Calculated properties

alpha-Al2O3 (space group R-3c), C on O's site next to N on O's site, charge +1, spin 1, about C1 symmetry by DD-PBE0 on HSE06 geometries (remark: the ground state is unsure) -> total net spin on aluminum atoms 0.31 electrons, total net spin on carbon atoms 1.05 electrons, total net spin on nitrogen atoms 0.37 electrons, total net spin on oxygen atoms 0.27 electrons